Calculated properties

r²SCAN predicts that an O atom (bonded to 1 In and 3 Zn; 2.85 Å from the defect) at an O vacancy (charge +2; the missing O was bonded to 1 In, 1 Ga and 1 Zn; nearest metals In at 2.4 Å, Zn at 2.4 Å, Ga at 3.2 Å, Ga at 3.3 Å and In at 3.4 Å) in amorphous InGaZnO_x (In/Ga/Zn molar ratio 1/3/2) (remark: not checked against measurements; a learned potential made the glass; includes a lasting rearrangement of the glass; without the cell's charged background, about 0.2 eV higher per unit of positive charge; with the core hole its sign may differ) has an initial-state O 1s binding-energy shift (relative to its element's mean in the defect-free film) of -0.07 eV and an initial-state O 1s binding-energy shift (relative to the same atom without the defect) of 0.20 eV.
r²SCAN gives an H atom (neighbours Ga at 1.70 Å (which has 5 O), In at 2.00 Å (5 O); nearest O at 2.48 and 2.55 Å) at interstitial H (charge -1; as H on metal; nearest metals Ga at 1.7 Å, In at 2.0 Å, Ga at 2.7 Å, In at 3.3 Å and In at 3.3 Å) in amorphous InGaO_x (In/Ga = 1/1) (remark: such values missed their lab check, which had only other elements; a learned potential made the glass; usually not the lowest form at this charge) a quadrupole coupling C_Q of ²H of 0.072 MHz and a field-gradient asymmetry η of 0.05.
r²SCAN gives As_Rh at the unstable stacking fault along the 1/6[11-2] slip path on (111) in Rh (rhodium) (space group Fm-3m) (remark: not checked against measurements) a segregation energy (on the site nearest the fault plane, negative if bound) of -0.234 eV and a change in the fault energy per 1% of sites (estimated for a dilute random solution) of -14.6 mJ/m².
RPBE//rev-vdW-DF2 gives Zn(C2H5)2F adsorbed on Ru(0001) (remark: the same calculation in rev-vdW-DF2 missed its lab check; some starts fell apart, so it may be short-lived) a formation energy (against Zn(s), CH4(g), HF(g) and H2(g)) of 3.72 eV.
r²SCAN+rVV10 predicts that a supported In_4 cluster on hydroxylated α-Al₂O₃(0001) at a bridging-OH density of 15.3 nm⁻² (lowest form found, unreacted with the surface) (remark: this method missed its lab check) has a binding energy per atom against isolated adatoms (positive if bound) of 0.72 eV, an energy to detach one atom as an isolated adatom of 1.39 eV, a binding energy per atom against free atoms (positive if bound) of 1.71 eV and an energy to split into adsorbed clusters of 2 and 2 atoms of 1.61 eV.
PBEsol ΔSCF on r²SCAN+rVV10 geometries gives a surface Si atom (bonded to 4 Ni and Si, and to Zn of the adsorbate; 0.2 Å above the adsorbate-free surface's top heavy atom; one of 2 alike) beside reacted ZnMe2 (split into CH3Zn (on Ni and Si) and CH3 (on Si)) on pristine NiSi(010) in the Pnma setting with b as the smallest lattice parameter (coverage 0.89 per nm²) (remark: its lab check passed, but had no case like this; the thin slab distorts; the surface is metastable, as it has a lower form; other products may be lower) a core-level Si 2p3/2 binding energy (from the Fermi level, calibrated to one measured line) of 99.14 eV and a core-level Si 2p3/2 binding-energy shift (relative to the substrate's own line) of -0.62 eV.
RPBE//rev-vdW-DF2 predicts that HCOO(ads) → CO₂(ads) + H(ads) on the Ni(111) surface (remark: not checked against measurements) has a reaction energy (each species adsorbed separately) of -0.23 eV.
scalar-relativistic CCSD(T) predicts that a neutral Mn atom interacting with a neutral Pb atom in vacuum (lowest electronic state found, classical scattering by the repulsive part of the potential, by centre-of-mass energy) (remark: not checked against measurements) has a momentum-transfer cross section (at 100 eV) of 4.95 Å² and a momentum-transfer cross section (at 300 eV) of 3.05 Å².
r²SCAN-D4/SMD//B3LYP-D4 predicts that the aqueous oxidation of the Ge-Si bond of Ge(SiH3)(OH)2-SiH3 (a cluster model of SiGe) by HO2⁻ (1 further explicit water, etchant at 1 mol/L, multistep oxidation) (remark: this method missed its lab check; the change with temperature is unreliable; with so few waters the separated reactants lie too high, so the etchant seems too reactive; ωB97M-V's barriers for Ge and SiGe are far above those from measured etch rates) has a log10 of the Eyring rate per bond in s⁻¹ (80 °C, 1 mol/L of etchant) of 9.8.
r²SCAN ΔSCF on r²SCAN+rVV10 geometries predicts that a Cl atom (in Cl3Ta; bonded to Ta, and to Co and Si of the surface) of reacted TaCl5 (split into Cl3Ta (on Co and Si), Cl (on Si) and Cl (on Co and Si)) on CoSi₂(111) without adsorbates, its outer trilayer consisting of one Co plane between two Si planes (coverage 0.91 per nm²) (remark: its lab check passed, but had no case like this; other products may be lower) has a core-level Cl 2p3/2 binding energy (from the Fermi level, calibrated to one measured line) of 199.37 eV.
ωB97M-V//r²SCAN+rVV10 predicts that the reaction Al(CO)2* + 3 F* → AlF3(CO)2(g) at the added Al atom (originally bonded to 5 F) on α-AlF₃(01-12) plus one AlF₃ unit (1.92 nm² cell) (remark: not checked against measurements; a state may be metastable) has a desorption energy of the etch product of 2.26 eV.
r²SCAN+rVV10 gives the reaction SiH2Cl* → SiH2* + Cl* (further dissociation; following SiH2Cl2 → SiH2Cl* + Cl*; the grafted Si is bonded to three Cu of the surface) on clean Cu(111) (0.88 nm² cell) a zero-point correction to the activation barrier of -0.03 eV and a zero-point correction to the reaction energy of -0.03 eV.
PBEsol gives the band of the Si-P stretch of PH2 bonded to Si (mixed with the motion of the slab's own bonds; one mode per cell) at the reacting site after the step PH3(g) → PH2* + H* (at an adatom and the nearest rest atom (bare Si and bare Si)) on clean Si(111)-2×2 with adatoms (1.5 nm² cell) (remark: the product may have lower forms) a mean length of the stretching bonds of 2.271 Å.
r²SCAN predicts that an O atom (bonded to 2 In and 1 Ga; 3.70 Å from the defect) at interstitial H (charge +1; as a hydroxyl; nearest metals Ga at 2.3 Å, In at 2.6 Å, In at 2.8 Å, In at 3.0 Å and In at 3.0 Å) in amorphous In-Ga oxide (In:Ga = 3:1) (remark: such values missed their lab check; a learned potential made the glass) has a quadrupole coupling C_Q of ¹⁷O of 4.48 MHz and a field-gradient asymmetry η of 0.66.
PBEsol (partly with r²SCAN force constants) + T-matrix and Boltzmann transport gives Cl on As's site in zinc-blende AlAs (space group F-43m) (charge +2, no free-carrier scattering, 1e20 defects/cm³) (remark: the same calculation in r2SCAN missed its lab check on dopants that give free carriers; the defect's scattering is probably a little low; rough, as an atom is too loosely held to be harmonic) a lattice thermal conductivity at 200 K of 20.4 W/(m K), a lattice thermal conductivity at 400 K of 15.0 W/(m K) and a lattice thermal conductivity at 600 K of 11.6 W/(m K).
rev-vdW-DF2//r²SCAN+rVV10 gives the reaction Ru(EtCp)2 → C14H17Ru* + H* (by C-H scission; Ru(EtCp)2 = bis(ethylcyclopentadienyl)ruthenium) at a full inhibitor layer of acetic acid (bound by AcOH + OH* → C2H3O2* + H2O; 5.6 per nm²) on OH-covered Cu₂O(100) (5.6 bridging OH per nm²), a model for native Cu oxide (1.43 nm² cell) (remark: not checked against measurements; other bonds change too) a reaction energy (from the separated reactants to the adsorbed products) of 1.78 eV.
ωB97M-V without VV10//ωB97X-D3(BJ) gives gaseous CF4 (name: carbon tetrafluoride) a dipole moment of 0.00 D and a mean static electronic polarizability of 2.89 Å³.
HSE06 on r²SCAN geometries predicts that an H atom (neighbours Zn at 1.58 Å (which has 4 O), Ga at 1.79 Å (4 O); nearest O at 2.38 and 2.43 Å) at interstitial H (charge -1; as H on metal; nearest metals Zn at 1.6 Å, Ga at 1.8 Å, Ga at 2.7 Å, Ga at 3.4 Å and Ga at 3.4 Å) in amorphous In-Ga-Zn oxide (In:Ga:Zn = 1:4:1) (remark: such values missed their lab check, which had only other elements; a learned potential made the glass; usually not the lowest form at this charge) has a quadrupole coupling C_Q of ²H of 0.070 MHz and a field-gradient asymmetry η of 0.37.
detailed balance with unit sticking on optB88-vdW//rev-vdW-DF2 predicts that Si₃H₈ on Si-terminated TaSi₂(10-12) (remark: the same calculation in rev-vdW-DF2 missed its lab check on binding energies; some starts fell apart, so it may be short-lived) has a log10 of the desorption rate constant in s⁻¹ (200 °C) of 7.8, a log10 of the desorption rate constant in s⁻¹ (300 °C) of 9.6 and a log10 of the desorption rate constant in s⁻¹ (400 °C) of 10.8.
transition-state theory on rev-vdW-DF2//r²SCAN+rVV10 predicts that the etch step (*N)2(*NH)SiH + HF(g) → (*N)2SiHF···*NH2 (HF adding across the Si-N back bond (to *NH)) on (0001)-oriented β-Si₃N₄ covered by NH₂ and NH species at respective areal densities of 6.0 and 6.0 per nm² (1.50 nm² cell) (remark: r2SCAN+rVV10 missed its lab check on barriers; a higher saddle may lie on the way) has a log10 of the rate of crossing the barrier in s⁻¹ (from the gas at 1 Torr, per free site, 250 °C) of -1.8, a log10 of the rate of crossing the barrier in s⁻¹ (from the gas at 1 Torr, per free site, 600 °C) of -0.1, a log10 of the rate constant of crossing the barrier in s⁻¹ (from the adsorbed state, 25 °C) of -6.8, a log10 of the rate constant of crossing the barrier in s⁻¹ (from the adsorbed state, 250 °C) of 1.4 and a log10 of the rate constant of crossing the barrier in s⁻¹ (from the adsorbed state, 600 °C) of 5.8.
transition-state theory with Eckart tunneling on PBE0-D3(BJ)//ωB97X-D3(BJ) gives the gas-phase oxidative addition Ru(tmm)(CO)2 + HI → RuH(tmm)I(CO)2 (tmm: trimethylenemethane) (remark: the same calculation in ωB97M-V missed its lab check on rates; in ωB97M-V at 300 °C it's limited by the product's own Gibbs energy, so only an upper bound; a species has a lower, rearranged form; needs a change of spin, so may be far slower; overstated, as the saddle lies below the reactants; may be far slower at low pressure; a species is a high-lying triplet, not what would really form) a log10 of the rate constant in cm³ molecule⁻¹ s⁻¹ (100 °C, singlet path, high-pressure limit) of -16.0, a log10 of the rate constant in cm³ molecule⁻¹ s⁻¹ (200 °C, singlet path, high-pressure limit) of -15.1, a log10 of the rate constant in cm³ molecule⁻¹ s⁻¹ (300 °C, singlet path, high-pressure limit) of -14.5 and a log10 of the rate constant in cm³ molecule⁻¹ s⁻¹ (400 °C, singlet path, high-pressure limit) of -14.0.
B2GP-PLYP-D3(BJ)//ωB97X-D3(BJ) gives gaseous Si3H8 (name: trisilane) (remark: not checked against measurements; the ion is at best metastable) an adiabatic electron affinity of -0.25 eV and an anion vertical detachment energy of 0.78 eV.
HSE06 (partly with r²SCAN force constants) + T-matrix and Boltzmann transport gives substitutional fluorine on the carbon site in 4H-silicon carbide (space group P6₃mc) (4H polytype, hexagonal (h) C site, neutral, 1 unpaired electron, F relaxed off the site, averaged over directions) (remark: the same calculation in r2SCAN missed its lab check; leaves out scattering by the defect's spin or reorientation; may not be converged in the phonon mesh; from a small supercell, whose images affect the defect strongly; rough, as a distortion around the defect is nearly unstable) a threshold defect concentration (lowering the lattice thermal conductivity at 300 K by 10%) of 1.5e+18 cm⁻³ and a threshold defect concentration (lowering the lattice thermal conductivity at 300 K by 50%) of 3.2e+19 cm⁻³.
DD-PBE0 on r²SCAN+rVV10 geometries gives Ruddlesden-Popper Sr4Ti3O10 with 2 Al for Ti and 1 O vacancy in 2 formula units (lowest arrangement found, stress-free, space group Amm2) (remark: not checked against measurements) a calculated band gap of 3.32 eV.